Simulation summary

HSE06 hybrid DFT run on N on Si's site with added H near the interface of HfO2 on Si(001), 2.1 Å into the Si from interface 1, the upper (001) face of Si against HfO2 (remark: one site in one model; its depth differs with its charge; not checked against measurements) finished: binding energy (positive = bound) relative to interstitial H located 7.9 Å into the Si, with the Fermi level at the Si valence band maximum = 1.91 eV